DFT results

V Σ5(310) GB with both C and Zr / PBE / GB segregation energy -1.10 eV per solute / embrittlement energy -0.142 eV per solute / grain boundary excess length 0.996 Å